Simulation summary

We ran r2SCAN on Sr4CuNi3Ge2Si2 [Fmm2] and found that its mean distance from Cu to its 4 nearest neighbours is 2.384 Å.
We ran r2SCAN on Mg2CoCu3O6 [Pm] and found that its mean distance from Cu to its 4 nearest neighbours is 1.995 Å and its mean distance from Co to its 4 nearest neighbours is 2.006 Å.
We ran r2SCAN on CuAgHPS4 [P1] and found that its mean distance from Cu to its 4 nearest neighbours is 2.303 Å.
When CuAgSi4P6 [Cm] is calculated with r2SCAN, the mean distance from Cu to its 4 nearest neighbours is 2.288 Å and the mean distance from Ag to its 4 nearest neighbours is 2.437 Å.
We ran HSE06 on CuAgSiSSe2 [P21] and found that its mean distance from Cu to its 4 nearest neighbours is 2.418 Å and its mean distance from Ag to its 4 nearest neighbours is 2.651 Å.
When CuAsO2 [C2] is calculated with r2SCAN, the mean distance from Cu to its 4 nearest neighbours is 2.105 Å.